tetragonal Ni$_4$FeS$_4$ [I$\bar{4}$2m, No. 121], (101) facet, terminated by a half layer of Ni over S, Ni, S and NiFe by r²SCAN => surface relaxation Δz of the outer Ni atoms (relative to the slab center, outward positive) -2.00 angstrom
C2/c clinoferrosilite (iron(II) metasilicate), (010) facet, terminated by FeO$_2$ over Fe by r2SCAN+U => surface relaxation Δz of the outer Fe atoms (relative to the slab center, outward positive) -0.26 angstrom, surface relaxation Δz of the outer O atoms (relative to the slab center, outward positive) -0.07 angstrom
orthorhombic Sc$_2$Pt [Pnma, No. 62], (001) facet, terminated by Sc over Pt by r²SCAN => surface relaxation Δz of the outer Sc atoms (relative to the slab center, outward positive) -0.07 angstrom
orthorhombic Eu$_2$Ge [Pnma, No. 62], (100) facet, terminated by Eu over Eu and 2 Ge by r²SCAN => surface relaxation Δz of the outer Eu atoms (relative to the slab center, outward positive) -0.29 angstrom
triclinic C$_2$H$_7$GdO$_8$S [P$\bar{1}$, No. 2], (001) facet, terminated by H over H by r2SCAN+rVV10 => surface relaxation Δz of the outer H atoms (relative to the slab center, outward positive) -0.29 angstrom
V3Co [Pm-3n], (100) surface, ending in half a plane of V over V2Co by r²SCAN => surface relaxation Δz of the outer V atoms (relative to the slab center, outward positive) -0.15 angstrom
SrCu2As2 [I4/mmm], (103) surface, ending in Cu over As by r²SCAN => surface relaxation Δz of the outer Cu atoms (relative to the slab center, outward positive) -0.46 angstrom
ZrMo2O8 [Pmn21], (010) surface, ending in half a plane of O over O, Mo, 2 O, Zr, half a plane of O and O by r²SCAN => surface relaxation Δz of the outer O atoms (relative to the slab center, outward positive) -0.41 angstrom
monoclinic trilithium niobate [P2/c, No. 13], (010) facet, terminated by Li over LiO$_2$ by r²SCAN => surface relaxation Δz of the outer Li atoms (relative to the slab center, outward positive) -0.49 angstrom
MnSc2S4 [Fd-3m], (111) surface, ending in half a plane of Sc over Mn and 3 S by r²SCAN => surface relaxation Δz of the outer Sc atoms (relative to the slab center, outward positive) -0.43 angstrom
rhombohedral Ag$_3$AuS$_2$ [R32, No. 155], (10$\bar{1}$1) facet, terminated by Ag over S by r²SCAN => surface relaxation Δz of the outer Ag atoms (relative to the slab center, outward positive) -1.02 angstrom
hexagonal Zr$_6$FeZn$_2$ [P$\bar{6}$2m, No. 189], (10$\bar{1}$0) facet, terminated by Zr over Zn by r²SCAN => surface relaxation Δz of the outer Zr atoms (relative to the slab center, outward positive) -0.17 angstrom